DFT results

- Al3InN4 (P-43m): r²SCAN volume 11.6 Å³/atom